First-principles data

| Crystal | Case | Functional | Remark | ε(+2/0) − E_VBM, 4H-SiC [eV] | +2/0 transition level below the CBM of 4H-SiC [eV] | (+2/0) charge transition level above the VBM of amorphous SiO₂ [eV] | Trap level (+2/0) below E_C of a-SiO₂ [eV] |
|---|---|---|---|---|---|---|---|
| near-interfacial C-site Si in the SiO₂/4H-SiC(1-100) system | 4H-SiC region, 2.1 Å from interface no. 2, 4 Si in the site's first coordination shell | DFT-HSE06 | one site in one model; includes a wider rearrangement of the stack; its depth differs with its charge; this method missed its lab check | 0.77 | 2.36 | 3.27 | 4.20 |